Computed values

## non-crystalline SiO2 with 4.1 surface OH groups per square nanometer, reaction O-H* + Hf(NMe2)4 → O-Hf(NMe2)3* + HNMe2 (Hf(NMe2)4 = tetrakis(dimethylamido)hafnium) at a full inhibitor layer of butyltrihydroxysilane (bound by Si(nBu)(OH)3 + H* → SiC4H11O2* + H2O; 2.8 per nm²), in-plane cell area 1.45 nm², pressure of the gas 10 Pa
transition-state theory on rev-vdW-DF2//r2SCAN+rVV10 results
remark: not checked against measurements; an unconfirmed saddle; one patch of a glass that a learned potential made; the slab has a lower form; with estimated vibrations
log10 of the first-order rate constant for reaction of the adsorbed species, in s⁻¹, at 250 °C: 2.7